According to r2SCAN+D3(BJ), ordered W₀.₂₅Mo₀.₇₅S₀.₅Se₁.₅ (P3m1, trigonal) has a theoretical band gap Eg of 0.81 eV. According to DFT-HSE06, HfLi₂BaSe₄ (I4̄2m, tetragonal) has a theoretical band gap Eg of 3.26 eV. At the rVV10 level, CuPt₅ (Cmmm, orthorhombic) shows a theoretical band gap Eg of 0.00 eV. According to AM05, AuLaO₂ (Pnnm, orthorhombic) has a theoretical band gap Eg of 2.17 eV. At the LDA+U level, SrNiF6 (R-3) shows a theoretical band gap Eg of 2.13 eV. According to DFT-r2SCAN, silica (SiO₂) (P1, triclinic) (+2% axial strain in the [100] direction) has a theoretical band gap Eg of 6.49 eV. In the lab, unstrained SiO2 (phase not stated) shows a band gap of 9.0 eV (300 K). At the DFT-HSE06 level, BiInSb2Te6 (C2) (Imm2 order with 42% unlike pairs) shows a theoretical band gap Eg of 0.00 eV. According to r2SCAN+SOC, PdNbSi (Pnma, orthorhombic) (ε_biax = +1.2% in the (010) plane) has a theoretical band gap Eg of 0.00 eV.